Calculated properties

With optB88-vdW//rev-vdW-DF2, we obtain for cyclo[C(CHC)CCCHCHCH]* on Ru(0001) (remark: the same calculation in rev-vdW-DF2 missed its lab check) a formation energy relative to CH4(g) and H2(g) of 7.75 eV.

With rev-vdW-DF2, we obtain for NH2NH on the (111) surface of rhodium precovered with 2.0 CH2CHCH2 species per nm² (1.01 nm² surface supercell) (remark: this method missed its lab check on clean surfaces) a formation energy relative to NH3(g) and H2(g) of 0.75 eV and an adsorption energy difference from the bare surface (positive if weaker) of 0.30 eV.

Calculations on a-InGaZnO (In:Ga:Zn = 1:3:2) with one O atom replaced by N (where the host O had bonds of 1.87 Å to Ga and 2.07 and 2.07 Å to In, Fermi level at the bottom of the conduction band, with respect to 1/2 N2 and 1/2 O2) with hybrid DFT (HSE06) (remark: a learned potential made the glass; not checked against measurements, and a related check on crystals missed; one site in one model) yield an energy required to form the defect in charge state +1 of 6.56 eV and an energy required to form the defect in charge state -1 of 4.00 eV.

With HSE06 (relaxed in HSE06), we obtain for Cl interstitial in amorphous In-Ga-Zn-O (In:Ga:Zn = 3:2:1) (site average, EF at the conduction-band edge, referenced to ½Cl2) (remark: a learned potential made the glass; not checked against measurements) an energy required to form the defect in charge state -1 of -0.39 eV.

With RPBE//rev-vdW-DF2, we obtain for Ta(HF)N adsorbed on N-terminated ε-TaN(10-11) (remark: the same calculation in rev-vdW-DF2 missed its lab check; some starts fell apart, so it may be short-lived) a ΔEf [Ta(s), HF(g), NH3(g), H2(g) reference] of 0.50 eV.

With rev-vdW-DF2, we obtain for cyclo[CH2CH2CH2CH2CH2CH] adsorbed on Si-terminated C54-TiSi2(111) (remark: this method missed its lab check) a formation energy relative to CH4(g) and H2(g) of 3.73 eV.

Calculations on O interstitial in amorphous InGaZnO4 (cooling rate 3 K/ps) (at a site where it rests at charge 0 as a peroxide ion, with O bonded to In at 2.19 Å, In at 2.22 Å, Zn at 2.26 Å, and O bonded to Ga at 2.10 Å, Zn at 2.11 Å, Fermi level at the conduction band minimum, against ½O2) with HSE06 (relaxed in HSE06) (remark: a learned potential made the glass; not checked against measurements, and a related check on crystals missed; one site in one model) yield an energy required to form the defect in charge state 0 of 0.99 eV, an energy required to form the defect in charge state -1 of 0.19 eV and an energy required to form the defect in charge state -2 of -1.18 eV.

With rev-vdW-DF2, we obtain for Mo(CO)(NO) adsorbed on Mo(111) (remark: this method missed its lab check; some starts fell apart, so it may be short-lived) a formation energy referenced to solid Mo and gas-phase CH4, H2O, NH3 and H2 of 1.62 eV.